Calculated properties

PW91 predicts that rhombohedral Co₃Cu₃Sn₂ in R-3m, rhombohedral has a mean density of states in a window of roughly ±0.2 eV centred on E_F of 0.679 states/eV per atom, a spin polarisation near the Fermi level of -46.98 % and a highest spin moment of any atom of 1.544 Bohr magnetons.

DFT-r2SCAN predicts that orthorhombic ZrSi₂C₂Sn in Imm2, orthorhombic (at the lattice parameters of GeSi₂C₂Sn) has a mean density of states in a window of roughly ±0.2 eV centred on E_F of 0.554 states/eV per atom.